1. monoclinic HfO2 (P2_1/c), As on the Hf site, defects of charge -1 at 1×10²⁰ cm⁻³, no scattering by free electrons or holes, mean over crystal directions: HSE06 (partly with r2SCAN force constants) + T-matrix and Boltzmann transport (remark: the same calculation in r2SCAN missed its lab check on dopants that give free carriers; the host's anharmonic force constants fit less well than usual) lattice thermal conductivity at 300 K (with only the defect's mass change) 12.5 W/(m K)
2. amorphous Al2O3 with 7.2×10¹⁴ OH/cm², reaction [C6H5S]* + Mo(CO)6 → [C6H5S]Mo(CO)5* + CO at a full inhibitor layer of benzenethiol (bound by PhSH + OH* → C6H5S* + H2O; 2.7 per nm²), at a gas pressure of 10 Pa, in a 1.11 nm² simulation cell: transition-state theory on ωB97M-V//r2SCAN+rVV10 (remark: not checked against measurements; from a constrained structure, not a true saddle; one patch of a glass that a learned potential made; the slab has a lower form; with estimated vibrations) Arrhenius activation energy of the reaction from the adsorbed state (250 °C) 1.48 eV, log10 of the rate constant of the reaction from the adsorbed state in s⁻¹ (250 °C) -2.0, log10 of the reverse rate constant in s⁻¹ (250 °C) 3.6, log10 of the reaction probability per collision (250 °C) -10.8
3. non-crystalline Si3N4 with 4.3 surface NH2 and 4.3 surface NH per square nanometer, reaction [C4H7O2]* + Mo(CO)6 → [C4H7O2]Mo(CO)5* + CO at a full inhibitor layer of butanoic acid (bound by nPrCOOH + NH2* → C4H7O2* + NH3; 4.3 per nm²), less one molecule per cell,, at a gas pressure of 10 Pa, in a 1.16 nm² simulation cell: transition-state theory on r2SCAN+rVV10 (remark: not checked against measurements; its edge-sharing tetrahedra may be unusually reactive; one patch of a glass that a learned potential made; the slab has a lower form; with estimated vibrations) log10 of the net rate per site in s⁻¹, ignoring competing reactions (150 °C) -10.2, log10 of the net rate per site in s⁻¹, ignoring competing reactions (250 °C) -8.3, log10 of the net rate per site in s⁻¹, ignoring competing reactions (350 °C) -6.9
4. gaseous In(EtCp)Me2, name: (ethylcyclopentadienyl)dimethylindium: PBE0-D3(BJ)//ωB97X-D3(BJ) (remark: not checked against measurements) vertical ionization energy 7.62 eV, adiabatic ionization energy (the cation is rearranged) 7.04 eV, adiabatic electron affinity (the anion is rearranged) 0.53 eV, anion vertical detachment energy (the anion is rearranged) 1.42 eV
5. gaseous GaMe2(hfac), name: (hexafluoroacetylacetonato)dimethylgallium: ωB97M-V//ωB97X-D3(BJ) C 2p share of the orbital emptied by vertical ionization 61 %, O 2p share of the orbital emptied by vertical ionization 29 %, root-mean-square radius of the orbital emptied by vertical ionization 2.3 Å
6. zinc-blende ZnSe (F-43m), Al in an interstitial position, at the chemical-potential limit giving the lowest formation energy, Δμ(Al) = -0.07 eV (elemental reference): r2SCAN with HSE06 band edges + a hydrogenic model with r2SCAN's band mass (remark: a lower state may be missing; not checked against measurements) formation energy with Fermi level at valence band top (charge 0) 3.58 eV
7. dissociation of SF5Br into SF5 and Br in the gas phase: ωB97M-V//ωB97X-D3(BJ) (remark: not checked against measurements) bond dissociation energy at 0 K 1.82 eV
8. bare (0001) face of ruthenium, tetraisopropoxohafnium adsorbed on a full inhibitor layer of (dimethylamino)trimethylsilane (bound by SiMe3(NMe2) → SiC5H14N* + ½ H2; 1.9 per nm²), less one molecule per cell,, at a gas pressure of 10 Pa, in a 1.57 nm² simulation cell: transition-state theory on optB88-vdW//r2SCAN+rVV10 (remark: not checked against measurements; with estimated vibrations) log10 of the equilibrium fractional coverage by the intact molecule, ignoring reactions (250 °C) 0.0